Simulation summary

formula; space group; method; volume [Å³/atom]
MoPo2O7; Pmn21, #31; r2SCAN+rVV10; 16
Gd3BiO6; C2/m, #12; r²SCAN; 15
CsSc2OTe2; P4/mmm; r²SCAN; 28
NaAg2Al3F12; Cmcm, #63; HSE; 13
MgSc6C2O6; Cmcm; r²SCAN; 12
ScTi4N4; I4/m; r²SCAN; 11
Zr2VAl3; P63/mmc, #194; r²SCAN; 18
Ge15Si2; F-43m, #216; HSE; 26